CdZnSnGeO6 (R3), neutral Ge vacancy, 40-atom cell by LDA -> calculated largest energy gap near the Fermi level 0.876 eV, calculated electronic gap between occupied and empty levels 0.000 eV
hexagonal Ba6 K1 Rb1 (P-6m2, No. 187) by PET-MAD-S 1.6 (machine-learned potential) -> V/N 69.3 Å3/atom
trigonal Bi2 Ca1 Mg2 (P-3m1, No. 164), (11-20) facet, 9.6 Å film by WC (remark: doubtful: it includes the strain energy of another functional's geometry) -> surface energy per unit area 0.59 J m⁻²
CsCl-type TiFe, neutral Fe vacancy (V(Fe)), 32-atom cell by r²SCAN -> N(E) within ~0.4 eV of EF 0.297 states/eV per atom
hexagonal Au1 Ge1 Sc1 (P63mc, No. 186), neutral antisite Sc on the Ge sublattice (Sc(Ge)), 36-atom cell by rev-vdW-DF2 (remark: doubtful: the average over energy may be far from the value at the Fermi level itself, and can even change the other way) -> N(E) within ~0.4 eV of EF 0.292 states/eV per atom
CuAl2-type CrSb2, (1 0 1) facet, 8.6 Å film by PBE -> magnetic moment 0.79 μB per atom
hexagonal Co6 Ge6 Ti1 (P6/mmm, No. 191) by PBE -> lattice parameter along the a axis 5.033 angstrom, c-axis lattice parameter 7.700 angstrom, ρ 8.232 g/cm³, nearest-neighbor distance averaged over all atoms 2.444 angstrom, shortest nearest-neighbor distance 2.405 angstrom
loellingite FeAs2, (0 1 0) facet, 12.0 Å film by PET-OMat-S (machine-learned potential) -> surface energy per unit area 1.13 J m⁻²
ScCd3, (0001) film, about 7 Å thick, with Hg for the outermost Cd by PBE -> nearest-neighbor distance averaged over all atoms 3.112 angstrom, thickness between the outermost atoms 5.091 angstrom, distance from a substituted site to the nearest host atom in the film 3.144 angstrom
trigonal Al2 As1 In1 P2 (P3m1, No. 156) by PET-MAD-S 1.6 (machine-learned potential) -> bulk modulus K 70 GPa
ZrTiO4 (P21), Bi substituting for Ti, 1 in 4 by LAK -> total magnetization of the cell 0.994 Bohr magnetons, largest atomic spin magnetic moment 0.166 Bohr magnetons
rhombohedral Al4 Ni1 (R-3m, No. 166), (10-11) facet, 9.8 Å film by LDA -> N(E) within ~0.2 eV of EF 0.455 states/eV per atom